DFT results

compound & case & functional & remark & contribution of phosphorus 3p atomic orbitals to the molecular orbital holding the excess electron in the dissociated anion [%] & contribution of hydrogen 1s atomic orbitals to the molecular orbital holding the excess electron in the dissociated anion [%] & contribution of boron 2p atomic orbitals to the molecular orbital holding the excess electron in the dissociated anion [%] & excess-electron orbital RMS radius, dissociated anion [Å] \\
\hline
gaseous BMe3(PH3) & name: trimethyl(phosphine)boron & ωB97M-V//ωB97X-D3(BJ) & the ion is at best metastable & 62 & 17 & 12 & 2.2 \\